Calculated properties

According to DFT-PBE, Eu₂HgCd in No. 225 has an enthalpy of formation of -0.5 eV atom⁻¹.